## Ni₅Pt₂IrSi₄ (No. 156), Ag_Ni defect (next to 4 Ni, 3 Pt and 3 Si), 6.67% Ag
GGA-PBE results
density of states within about 0.4 eV of the Fermi level: 0.435 states/eV per atom

## (010) GeSiN₂O surface (No. 9), 11.4 Å film
HSE06@PBE results
calculated smallest direct gap: 3.758 eV

## Sc2GaAlO6 (Cm), neutral O vacancy (next to 2 Al and 1 Sc), 30-atom cell
r²SCANh results
calculated widest gap near the Fermi level: 2.355 eV
calculated gap between filled and empty levels: 2.171 eV

## Cd2ZnCl6 (C2/m), sheet, 2 layers
HSE06@PBE results
calculated band gap: 5.2 eV